Crystal	Symmetry	System	Method	Remark	Work function φ [eV]
Zr3S2Se4	-	Bi substituting for Se (site 1 of 2) in a sheet, 1 in 12	TASK	doubtful	5.4
Au-Cu-In compound Au3CuIn	-	(100)-oriented slab, ~8 Å thick, indexed on the ordered crystal's axes, outermost In replaced by Ga	r2SCAN	-	4.7
CaZnIn	P-62m	(10-10) surface, 6.3 Å film	PBEsol	-	2.9
AlCu	-	(010) film, about 8 Å thick (on the ordered crystal's own axes), with In for the outermost Al	HISS	-	4.4
rhombohedral Co-Ni-Zn compound CoNi2Zn	R-3m, no. 166	(11-20) surface, 6.3-Å-thick slab	PBEsol	-	4.4
rhombohedral La2GaTe (lanthanum gallium telluride)	R-3m, no. 166	(11-20) surface, 6.5-Å-thick slab	r2SCAN+SOC	-	2.7
orthorhombic Ti-Ni-Cu compound TiNi2Cu	Pmmn, no. 59	(100) surface, 4.2-Å-thick slab	AM05	-	4.4
tetragonal Nb-Ir-In compound Nb2Ir2In	P4/mbm, no. 127	(100) surface, 3.8-Å-thick slab	rev-vdW-DF2	-	4.6